First-principles data

Crystal; Case; Method; Remark; Co 2p3/2 core-level shift with respect to the substrate line [eV]; Co 2p3/2 initial-state shift vs. the substrate line [eV]; Final-state component of the Co 2p3/2 CLS (referenced to the substrate line) [eV]
bare (0001)-oriented cobalt surface; "surface Co atom (bonded to 9 Co, and to S of the adsorbate; 0.1 Å above the adsorbate-free surface's top heavy atom; one of 2 alike) beside reacted BuSH (split into C4H9S (on Co) and H (on Co)), areal coverage of 1.19 per square nanometer"; r2SCAN ΔSCF on r2SCAN+rVV10 geometries; "its lab check passed, but had no case like this; other products may be lower; about the mean of a spin-split line"; -0.13; -0.17; 0.04
adsorbate-free CoSi2(111) cut to expose an intact Si-Co-Si sandwich layer; "surface Co atom (bonded to H and 7 Si; 0.6 Å below the adsorbate-free surface's top heavy atom) beside reacted HBr (split into Br (on Co and Si) and H (on Co)), areal coverage of 0.91 per square nanometer"; r2SCAN ΔSCF on r2SCAN+rVV10 geometries; "its lab check passed, but had no case like this; other products may be lower"; 0.00; 0.09; -0.09